[PBEsol] Zn4SSeTe2 (Amm2, no. 38) (remark: doubtful): average high-frequency dielectric constant = 8.128, long-wavelength index of refraction (isotropic average) = 2.851
[PBEsol] CsRbThPbS4 (P2/m, no. 10): average high-frequency dielectric constant = 5.670, long-wavelength index of refraction (isotropic average) = 2.381
[PBEsol] Li2MgPbSe4 (I-4, no. 82) (remark: doubtful): average high-frequency dielectric constant = 7.140, long-wavelength index of refraction (isotropic average) = 2.672
[PBEsol] Ag2B2SeTe3 (C2, no. 5), under biaxial strain of +3% in the (001) plane (remark: doubtful): average high-frequency dielectric constant = 11.56, long-wavelength index of refraction (isotropic average) = 3.400
[r2SCAN+D3(BJ)-ATM] K3LuBr6 (C2/m): average high-frequency dielectric constant = 2.671, long-wavelength index of refraction (isotropic average) = 1.634
[HLE16] MgCd5HfO8 (Immm, no. 71): average high-frequency dielectric constant = 3.887, long-wavelength index of refraction (isotropic average) = 1.972
[PBEsol] CdAgScTe3 (P1, no. 1) (remark: doubtful): average high-frequency dielectric constant = 8.922, long-wavelength index of refraction (isotropic average) = 2.987
[PBEsol] Mg2Sn2GeO8 (C2, no. 5): average high-frequency dielectric constant = 3.725, long-wavelength index of refraction (isotropic average) = 1.930
[r2SCAN+D3(BJ)] YCuS2 (P2/m, no. 10): average high-frequency dielectric constant = 7.495, long-wavelength index of refraction (isotropic average) = 2.738
[r2SCAN] PdAl2F6 (Fm-3m), on the lattice of PdTl2F6 (remark: doubtful): average high-frequency dielectric constant = 3.426, long-wavelength index of refraction (isotropic average) = 1.851
[PBEsol+D3(BJ)-ATM] Cs2SnCl4I2 (I4/mmm, no. 139) (remark: doubtful): average high-frequency dielectric constant = 4.174, long-wavelength index of refraction (isotropic average) = 2.043
[r2SCAN+D4] SrZnCdF6 (P312, no. 149), under biaxial strain of +2% in the (0001) plane: average high-frequency dielectric constant = 2.210, long-wavelength index of refraction (isotropic average) = 1.487, refractive index difference ne − no = -0.048
[r2SCAN] Sr2TaNO3 (Cmcm, no. 63), under biaxial strain of -2.4% in the (010) plane (remark: doubtful): average high-frequency dielectric constant = 5.131, long-wavelength index of refraction (isotropic average) = 2.265
[LDA] KMgPCl6 (P312, no. 149): average high-frequency dielectric constant = 3.300, long-wavelength index of refraction (isotropic average) = 1.817, refractive index difference ne − no = -0.185
[PBEsol] Hf2TiSnC4 (P3m1, no. 156) (remark: doubtful): average high-frequency dielectric constant = 13.70, lattice thermal conductivity (κxx + κyy + κzz)/3 at 300 K = 31.05 W/mK, 300 K lattice thermal conductivity (LTC) transverse to the c axis = 40.58 W/mK, c-axis component of the lattice thermal conductivity tensor at 300 K = 11.99 W/mK, direction-averaged lattice contribution to the thermal conductivity at 300 K with every element isotopically pure = 33.96 W/mK, long-wavelength index of refraction (isotropic average) = 3.702
[PBEsol] AgCuZnSiS4 (I-4) (remark: doubtful): average high-frequency dielectric constant = 7.493, long-wavelength index of refraction (isotropic average) = 2.737
[AK13] Rb2SeI4 (I4/mmm, no. 139): average high-frequency dielectric constant = 3.392, long-wavelength index of refraction (isotropic average) = 1.842
[PBEsol] Ga3SnCN3 (Pm, no. 6) (remark: doubtful): average high-frequency dielectric constant = 7.196
[r2SCAN+D3(BJ)] MgZn2O3 (Cmc21): average high-frequency dielectric constant = 3.630, long-wavelength index of refraction (isotropic average) = 1.905
[PBEsol] CaGa2Se2Te2 (Cccm, no. 66) (remark: doubtful): average high-frequency dielectric constant = 9.299, long-wavelength index of refraction (isotropic average) = 3.050
[r2SCAN] Tl3VSe4 (I-43m, no. 217): average high-frequency dielectric constant = 8.126, long-wavelength index of refraction (isotropic average) = 2.851, refractive index difference ne − no = 0.000
[r2SCAN+D3(BJ)-ATM] Ag2SnF6 (P-31m, no. 162): average high-frequency dielectric constant = 2.661, long-wavelength index of refraction (isotropic average) = 1.631
[r2SCAN] Rb6Au4BrCl (I4/mmm, no. 139): average high-frequency dielectric constant = 4.277, long-wavelength index of refraction (isotropic average) = 2.068
[PBEsol] Cs3NaAu4 (Pm-3m, no. 221) (remark: doubtful): average high-frequency dielectric constant = 4.816, long-wavelength index of refraction (isotropic average) = 2.195